Computed values

Hf₃SSe₅ (P3m1, No. 156), S_Se[0] (site 3 of 5), 36-atom host supercell, chemical potentials taken from the elemental phases; r2SCAN+D3(BJ); ΔEf -0.5 eV
(112̄0)-oriented ordered K₀.₅Na₀.₅I surface (R3̄m, No. 166), 9.4 Å slab; PW91; valence band maximum below the vacuum level 5.2 eV
MnSb, (10-10) film, about 10 Å thick, with P for the outermost Sb; r²SCAN; electronic density of states near the Fermi level (within about 0.2 eV) 0.392 states/eV per atom; spin polarization near EF -2.68 %; highest spin moment of any atom 3.695 μB
Ti₆C₅N (C2/m, No. 12), As_C (site 1 of 3), 1/15 substitution; r²SCAN; energy of substitution 2.8 eV
Pt₃Ag₂ (C2/m, No. 12); EAM (force field); bulk modulus B 230 GPa
(112̄0)-oriented rhombohedral antimony surface, 8.8 Å slab; PBE+D4 (remark: doubtful); electronic density of states near the Fermi level (within about 0.2 eV) 0.208 states/eV per atom
A15 niobium-germanium, Nb_Ge[0], 32-site supercell, μ_Nb at the Nb-rich limit; PET-OMAD-S (machine-learned potential); ΔEf 0.2 eV
BaSe2 (C2/c); GGA-PBE; maximum zone-centre vibrational frequency of the computational cell 218.8 cm⁻¹
Au4Pb2As3Sb (Cm); GGA-PBEsol; average distance between As and its 4 nearest neighbours 2.446 Å
(112̄0)-oriented ordered Cs₀.₅Rb₀.₅H surface (R3̄m, No. 166), 11.0 Å slab; PET-OMAD-S+D3(BJ) (machine-learned potential); surface formation energy 0.4 J/m^2
(112̄0)-oriented ordered AlP₀.₇₅As₀.₂₅ surface (R3m, No. 160), 7.8 Å slab; GGA-PBEsol; CBM depth below vacuum 4.5 eV
magnesium oxide; MACE-MPA-0 (machine-learned potential); bulk modulus B 148 GPa [lab value: bulk modulus = 162 GPa (300 K)]
Mo (Im-3m), (001) surface, 9.4 Å film; GGA-PBEsol; electron work function 4.0 eV [lab value: work function = 4.4 eV (single crystal, (001) face)]
In₃Al₃P₂As₄ (C222, No. 21); MACE-MPA-0 (machine-learned potential); bulk modulus B 69 GPa
AlB₅N₆ (Cm, No. 8), Oᵢ[0], 36-atom host supercell, chemical potentials taken from the elemental phases; rVV10; ΔEf 0.3 eV
potassium chloride, v_Cl[0], cell size N_atoms = 32; GGA-PBE (remark: doubtful); net spin magnetic moment per cell 1.001 μB
(110)-oriented Mn₂ZnAl surface (P4/mmm, No. 123), 3.8 Å slab; GGA-PBEsol; avg. NN distance rNN 2.561 Å; z_max − z_min of the slab's atomic positions 2.138 Å; shortest interatomic distance 2.555 Å
(112̄0)-oriented In₂CS surface (R3m, No. 160), 3.8 Å slab; GGA-PBE; CBM depth below vacuum 4.2 eV
WSSe (P-3m1), sheet, 2 layers; RPBE; valence band maximum below the vacuum level 5.5 eV
Si2GeC (P-4m2); AM05 (remark: doubtful: the cell and its end members may not have kept one structure); formation energy referenced to the F4̄3m phases of SiGe and SiC 406.9 meV atom⁻¹
(010)-oriented Ta₂Mo₃ surface (Fmmm, No. 69), 9.2 Å slab; GGA-PBE; surface formation energy 2.6 J/m^2
indium arsenide; LAK; computed VBM–CBM gap 0.2 eV [lab value: band gap = 0.35 eV (298 K)]
SrZrPd₂Sb₂ (R3m, No. 160), v_Zr[0], 24-atom host supercell, chemical potentials taken from the elemental phases; r²SCAN (remark: doubtful: it includes the strain energy of another functional's geometry); ΔEf 3.2 eV
LuGaO3 (R3c), (11-20) surface, 5.4 Å film; r²SCAN; avg. NN distance rNN 1.945 Å; z_max − z_min of the slab's atomic positions 4.300 Å; shortest interatomic distance 1.820 Å